With rVV10, we obtain for AgN2Te (P-1, No. 2) a mean electron mass of 0.81 electron masses. In the lab, SrP2O6 (amorphous) shows a refractive index of 1.5614 (at 546 nm, metaphosphate glass). Calculations on SrP<sub>2</sub>O<sub>6</sub> (No. 162) with DFT (LDA) yield a mean electronic relative permittivity of 3.162, a long-wavelength refractive index (mean over directions) of 1.778 and a birefringence (extraordinary less ordinary index) of -0.048. With DFT-HSE06, we obtain for CuMn<sub>2</sub>As<sub>2</sub>O<sub>8</sub> (No. 2) a largest spin moment on one atom of 4.593 μB. With r²SCAN+rVV10, we obtain for TiCu2Al (P4/mmm) a theoretical band gap of 0.00 eV. With SevenNet-0 (machine-learned potential), we obtain for Y6Ag3AuIn2 (I4mm) a bulk modulus of 65 GPa. Calculations on NaCuS (P63/mmc) with PET-OMAD-S (machine-learned potential) yield a volume of 17.7 Å³ per atom. Calculations on Sb4Se3 (R-3m) (+1% uniaxial strain along [1-100]) with HSE06+D3(BJ) yield a volume of 26.5 Å³ per atom. With DFT-PBEsol, we obtain for SrAg<sub>2</sub>Te<sub>2</sub> (strontium silver telluride) (No. 164) a volume of 28.0 Å³ per atom. With DFT-PBEsol, we obtain for Mn<sub>2</sub>SiMoC<sub>4</sub> (No. 156) a density of states within about 0.2 eV of the Fermi level of 0.478 states/eV per atom, a spin polarisation near the Fermi level of 0.22 %, a shear modulus (Hill average) of 58.57 GPa, a Young's modulus (Hill average) of 160.6 GPa, an elastic constant C11 of 299.8 GPa and an elastic constant C12 of 133.3 GPa. With DFT-PBEsol, we obtain for Pb<sub>2</sub>TiHfO<sub>6</sub> (lead titanium hafnium oxide) (No. 99) (remark: doubtful) a mean electron mass of 0.81 electron masses. Calculations on Sr<sub>4</sub>Cd<sub>4</sub>SiGe<sub>3</sub> (No. 107) (in the unit cell of Ca<sub>4</sub>Cd<sub>4</sub>SiGe<sub>3</sub>) with DFT-r2SCAN yield a density of states within about 0.4 eV of the Fermi level of 0.198 states/eV per atom. With PBEsol+SOC, we obtain for intermetallic MoWAu<sub>10</sub> (No. 12) a density of states within about 0.4 eV of the Fermi level of 0.807 states/eV per atom, a largest spin moment on one atom of 1.570 μB and a largest orbital moment on one atom, in size of 0.034 μB. With DFT-r2SCAN, we obtain for GdTeSe<sub>2</sub>O (No. 129) (remark: without LO-TO splitting) a top optical phonon of 456 cm⁻¹. With DFT-PBEsol, we obtain for InAlN<sub>2</sub> (indium aluminum nitride) (No. 115) (at 6 gigapascals) a change in volume of -3.297 %. With DFT-r2SCAN, we obtain for La<sub>4</sub>Te<sub>3</sub>SeCl<sub>4</sub> (No. 42) a hole mass (harmonic mean over directions) of 0.462 m_e. Calculations on MgCdSSe (Pmm2) (-0.8% biaxial strain in the (010) plane) with PET-MAD-S 1.6+D3(BJ) (machine-learned potential) yield a volume of 25.0 Å³ per atom.